First-principles data

V2Cr2C3 (C2/m) by r²SCAN → density 5.84 g/cm³, energy above competing phases 37 meV/atom, cohesive energy 5.91 eV/atom, states at Fermi level 0.64 per eV per atom
KScTe2 (R-3m) by r²SCAN → density 4.32 g/cm³, energy above competing phases -70 meV/atom, cohesive energy 3.84 eV/atom